First-principles data

Compound & Symmetry & Case & Theory & Remark & Result \\
\hline
Ca2LaIr & Pnma & (100) surface, 3.8 Å film & DFT-HSE06 & - & work function Φ 2.63 eV \\
tetragonal MgHg$_2$Zn$_2$Se$_5$(100) surface & #119 & slab thickness = 8.3 Å & DFT-HSE06 & - & conduction band minimum below the vacuum level 4.09 eV \\
LiTlSSe & I212121 & neutral S vacancy, 32-atom cell & PBE0+SOC & - & calculated largest energy gap near the Fermi level 2.233 eV; calculated HOMO-LUMO energy gap ΔE$_{HL}$ 2.233 eV \\
cubic UPt$_5$ & #216 & substitutional Au on the Pt site (6-fold site), dopant: Au, 5% & BEEF-vdW & - & density of electronic states g(E) within roughly 0.4 eV on either side of the Fermi level 1.331 states/eV per atom; DOS spin polarization near E$_F$ 64.08 %; total magnetic moment per cell 3.642 Bohr magnetons; largest single-site spin moment (m$_{max}$) 1.327 Bohr magnetons \\
tetragonal CdFe$_2$O$_4$ & #141 & neutral Fe vacancy, supercell of 28 atoms & MS1 & - & calculated HOMO-LUMO energy gap ΔE$_{HL}$ 0.000 eV \\
orthorhombic Cu$_{12}$AlAg$_3$ & #71 & - & PET-OMAD-S (machine-learned potential) & - & volume per atom 12.5 A^3/atom \\
orthorhombic InAl$_3$AsSb$_3$ & #38 & neutral Al vacancy (next to 1 As and 3 Sb), supercell of 32 atoms & DFT-HSE06 & - & calculated largest energy gap near the Fermi level 0.566 eV; calculated HOMO-LUMO energy gap ΔE$_{HL}$ 0.000 eV \\
hexagonal Pd$_6$Cu$_2$Ge(10-10) surface & #189 & slab thickness = 12.5 Å & DFT-HSE06 & - & work function Φ 4.59 eV \\
In4GaAs2Sb3 & I-4m2 & (100) surface, 8.9 Å film & vdW-DF2 & - & conduction band minimum below the vacuum level 4.50 eV \\
orthorhombic AuAg$_{12}$Sn$_3$ & #38 & neutral Sn-on-Ag antisite defect (site 1 of 7), 32-atom supercell, elemental reference states & DFT-PBEsol & - & ΔE$_f$ 0.21 eV \\
beta-BaV$_2$P$_4$O$_{14}$ & - & substitutional Cl on the O site (site 5 of 7), substitution level 1/28 & TM & - & total magnetic moment per cell 9 Bohr magnetons; largest single-site spin moment (m$_{max}$) 2.129 Bohr magnetons \\
8H-SiC & P63mc & In substituting for Si (site 3 of 4), 12.5% In & r2SCAN0 & - & calculated HOMO-LUMO energy gap ΔE$_{HL}$ 0.000 eV \\
monoclinic CsAg$_3$Se$_2$(100) surface & #12 & slab thickness = 15.2 Å & CHGNet 0.3.0 (machine-learned potential) & - & surface energy per unit area 0.14 J/m2 \\
tetragonal CaRh$_2$GeP(100) surface & #107 & slab thickness = 10.1 Å & MS0 & doubtful: it includes the strain energy of another functional's geometry & surface energy per unit area 1.43 J/m2 \\
monoclinic Ti$_5$Nb$_3$C$_2$N$_6$ & #6 & substitutional Sb on the Nb site (next to 1 C and 5 N), substitution level 1/6 & DFT-PBEsol & - & density of electronic states g(E) within roughly 0.4 eV on either side of the Fermi level 0.395 states/eV per atom \\
Mg2Ti4CN & P-3m1 & (11-20) surface, 4.6 Å film & DFT-r2SCAN & - & surface energy per unit area 2.07 J/m2 \\